Calculated properties

| Compound | Symmetry | Case | Theory | Remark | Result | experiment |
|---|---|---|---|---|---|---|
| LiRbCl₂ | #63 | (100)-oriented surface, film thickness 10.2 Å | DFT-HSE06 | - | calculated E_gap 5.86 eV | - |
| CuLi₂O₂ | #12 | point defect Se_O, 1 of 12 replaced | SevenNet-l3i5 (machine-learned potential) | - | energy of substitution 3.26 eV | - |
| Co₂TaTi | #123 | - | EAM (force field) | - | atomic volume 14.0 Å^3/atom | - |
| TeAsCl | #186 | - | r2SCAN+D3(BJ) | - | E_f -0.39 eV/atom | - |
| CuMnGaSeS2 | P1 | - | N12 | not the ground state | net magnetization 0.83 μB/atom | - |
| BaSI | #12 | (010)-oriented surface, film thickness 6.4 Å | DFT-r2SCAN | - | specific surface energy 0.24 J/m2 | - |
| Ga₂AgAu₄La | #166 | (112̄0)-oriented surface, film thickness 6.7 Å | DFT-PBEsol | - | electron work function 4.29 eV | - |
| CoMnTiGe | #216 | - | DFT-HSE06 | - | a 5.748 Å; D_calc 8.197 g/cc; mean nearest-neighbour distance 2.489 Å; Ge–neighbour distance averaged over the 8 closest atoms 2.489 Å | - |
| In₃Ti | #139 | (100)-oriented surface, film thickness 4.2 Å | HISS | - | electron work function 4.11 eV | - |
| B1 PbSe | - | point defect Pd_Pb, 1 of 16 replaced | DSH | - | calculated HOMO-LUMO gap 0.087 eV; total spin magnetic moment of the cell 2 μ_B; largest single-site spin moment (m_max) 1.155 μ_B | - |
| AlFe₂Mn | #139 | point defect Ni_Fe, 1 of 16 replaced | DFT-PBEsol | doubtful: the moment doesn't fit the electron count, so bands are partly filled on this k-mesh | total spin magnetic moment of the cell 0.950 μ_B; largest single-site spin moment (m_max) 2.312 μ_B | - |
| ScNi5Ga7 | C2 | neutral Ni vacancy (next to 6 Ga and 4 Ni), 26-atom cell, from the pure elements | DFT-PBEsol | - | formation energy E_f 1.53 eV | - |
| BiCa₄Te₂Br | #139 | point defect As_Bi, 1 of 5 replaced | B3LYP+SOC | - | calculated largest spacing between adjacent energy levels near the Fermi level 2.153 eV; calculated HOMO-LUMO gap 2.153 eV | - |
| Hf2Mn3Fe | - | (10-10) film, about 12 Å thick (on the ordered crystal's own axes), with Co for the outermost Mn | DFT-PBEsol | - | electronic DOS in a window of about ±0.2 eV centered on the Fermi energy 1.296 states/eV per atom; spin polarisation in the vicinity of the Fermi level -0.94 %; largest single-site spin moment (m_max) 1.552 μ_B | - |
| GaY₈Ge₃Te₄ | #166 | neutral point defect Ge_Te (site 2 of 2), supercell size: 32 atoms, reference: pure elements | DFT-r2SCAN | - | formation energy E_f 2.66 eV | - |
| SC16 GaAs | Pa-3 | Bi substituting for As, 1 in 16 | WC | doubtful: it includes the strain energy of another functional's geometry | energy of substitution 0.83 eV | - |
| SnGaBiTe | #160 | 2D sheet, 2L | rVV10 | doubtful | electron work function 4.21 eV | - |
| Au5Sn | R32 | Bi substituting for Sn, 1 in 4 | r2SCAN+rVV10 | - | electronic DOS in a window of about ±0.4 eV centered on the Fermi energy 0.279 states/eV per atom | - |
| GaTi₂C | #160 | (112̄0)-oriented surface, film thickness 4.6 Å | r2SCAN+SOC | - | electronic DOS in a window of about ±0.2 eV centered on the Fermi energy 0.797 states/eV per atom | - |
| Mg2NH | Fd-3m | - | optB88-vdW | doubtful | hole conductivity effective mass (directional harmonic mean) 1.113 mₑ | - |
| Mo₂NbHfN₄ | #156 | neutral point defect Va_Nb, calculated in a cell of 32 atoms | DFT-r2SCAN | - | electronic DOS in a window of about ±0.4 eV centered on the Fermi energy 0.459 states/eV per atom | - |
| Cs2SnBr2Cl4 | I4/mmm | I substituting for Br, 1 in 8 | WC | - | energy of substitution 0.48 eV | - |
| Ir₂HfMg | #123 | - | PET-MAD-S 1.6 (machine-learned potential) | - | shear modulus (VRH average) 69.48 GPa; E_Hill 182.5 GPa; second-order elastic constant C11 228.5 GPa; second-order elastic constant C12 186.8 GPa; second-order elastic constant C13 95.35 GPa; second-order elastic constant C33 259.1 GPa | - |
| D022 Pt₃V | #139 | - | DFT-PBEsol | - | electronic DOS in a window of about ±0.4 eV centered on the Fermi energy 0.948 states/eV per atom; spin polarisation in the vicinity of the Fermi level 16.87 %; largest single-site spin moment (m_max) 0.506 μ_B | Pt3V (phase not stated): ordered moment = 1 μB (for V, 1.7 K, atomically ordered) |